DFT results

crystal  method  remark  log10 of the forward rate constant in s⁻¹ at 200 °C  log10 of the forward rate constant in s⁻¹ at 300 °C  log10 of the forward rate constant in s⁻¹ at 400 °C  log10 of the reverse rate constant in s⁻¹ at 300 °C, per site at unit coverages
bond scission of adsorbed MoO(C₂H₅)Cl₂ that gives MoO(C₂H₄)Cl₂* and H* on molybdenum (110)  harmonic transition-state theory on rev-vdW-DF2  this method missed its lab check on barriers  8.9  9.6  10.1  3.2
bond scission of adsorbed CH₃C(C)CH₃ that gives CH₃C(C)CH₂* and H* on ruthenium (101̄1)  harmonic transition-state theory on rev-vdW-DF2  this method missed its lab check on barriers  10.5  10.8  11.0  5.9